compound & case & method & remark & result \\
\hline
reaction Rh(Cp)* → Rh* + (Cp)* on Al/Rh-terminated RhAl(110) & - & harmonic transition-state theory on rev-vdW-DF2 & this method missed its lab check on barriers; a much lower path may exist; DFT didn't follow the whole path & log10(k$_f$/s⁻¹) at 200 °C -6.7; log10(k$_f$/s⁻¹) at 300 °C -3.3; log10(k$_f$/s⁻¹) at 400 °C -0.9; lg(k$_{rev}$/s⁻¹) at 300 °C, site-normalised, unit coverages 4.2 \\
the reaction RuCl* + H* → Ru* + HCl* on Ru(0001) & - & harmonic transition-state theory on RPBE//rev-vdW-DF2 & probably too high; only an estimate, as no saddle converged & log10 of the forward rate constant in s⁻¹ at 200 °C, per site at unit coverages -7.4; log10 of the forward rate constant in s⁻¹ at 300 °C, per site at unit coverages -3.5; log10 of the forward rate constant in s⁻¹ at 400 °C, per site at unit coverages -0.8; lg(k$_{rev}$/s⁻¹) at 300 °C, site-normalised, unit coverages 13.1 \\
the reaction Mo((CH3)3CN)2(N(CH3)2)2* → Mo((CH3)3CN)(N(CH3)2)2* + (CH3)3CN* on Mo(110) precovered with 1.7 N(CH3)2 per nm² & 1.75 nm² cell & harmonic transition-state theory on rev-vdW-DF2 & this method missed its lab check on clean surfaces' barriers; may be too fast, as any rise to the separated fragments isn't counted & log10(k$_f$/s⁻¹) at 200 °C 11.8; log10(k$_f$/s⁻¹) at 300 °C 12.1; log10(k$_f$/s⁻¹) at 400 °C 12.2; decadic logarithm of the reactive sticking coefficient at 300 °C in the absence of blocking by the layer 0.0 \\
the reaction cod* + O* → cyclo[CCH2CH2CHCHCH2CH2CH]* + OH* on Ir(211) & cod: 1,5-cyclooctadiene & harmonic transition-state theory on RPBE//rev-vdW-DF2 & - & log10 of the forward rate constant in s⁻¹ at 200 °C, per site at unit coverages -2.0; log10 of the forward rate constant in s⁻¹ at 300 °C, per site at unit coverages 0.7; log10 of the forward rate constant in s⁻¹ at 400 °C, per site at unit coverages 2.6; lg(k$_{rev}$/s⁻¹) at 300 °C, site-normalised, unit coverages 0.0 \\
dissociation of adsorbed CHCHCHCH into CHCHCHC* and H* on Si-terminated t-MoSi$_2$(112) (tetragonal) & - & harmonic transition-state theory on rev-vdW-DF2 & this method missed its lab check on barriers & log10(k$_f$/s⁻¹) at 200 °C 5.6; log10(k$_f$/s⁻¹) at 300 °C 7.0; log10(k$_f$/s⁻¹) at 400 °C 7.9; lg(k$_{rev}$/s⁻¹) at 300 °C, site-normalised, unit coverages 3.4 \\
reaction Rh(acac)3* → Rh(CH3C(O)CHC(CH2)O)(acac)2* + H* on Rh(111) precovered with 3.8 NH per nm² & 1.57 nm² cell, acac: acetylacetonate & harmonic transition-state theory on optB88-vdW//rev-vdW-DF2 & the same calculation in rev-vdW-DF2 missed its lab check on clean surfaces' barriers; may be too fast, as any rise to the separated fragments isn't counted & log10(k$_f$/s⁻¹) at 200 °C 8.5; log10(k$_f$/s⁻¹) at 300 °C 9.4; log10(k$_f$/s⁻¹) at 400 °C 10.1 \\
CH$_2$NH$_2$* → CH$_2$* + NH$_2$* on Ni(111) & - & harmonic transition-state theory on rev-vdW-DF2 & this method missed its lab check on barriers & log10(k$_f$/s⁻¹) at 200 °C 2.8; log10(k$_f$/s⁻¹) at 300 °C 4.6; log10(k$_f$/s⁻¹) at 400 °C 5.9; lg(k$_{rev}$/s⁻¹) at 300 °C, site-normalised, unit coverages 2.4 \\